dissociation of adsorbed CH3CH2I into adsorbed CH3CHI and H on the Rh(111) surface precovered with 1.9 MeCp ligands per nm², A = 1.57 nm² | optB88-vdW//rev-vdW-DF2 (remark: not checked against measurements; an adsorbed state may be short-lived) | reaction energy with each species adsorbed separately: 0.67 eV
otherwise hydrogen-covered silicon (111) face, band of the symmetric Si-H stretch of SiH3 bonded to Si (2 modes per cell) at the reacting site after the step Si2H6(g) → SiH3* + SiH3* (at two neighbouring top atoms (bare Si and bare Si)), simulation cell of 1.2 nm² | PBEsol (remark: the product may have lower forms) | intensity-weighted mean harmonic frequency: 2128 cm-1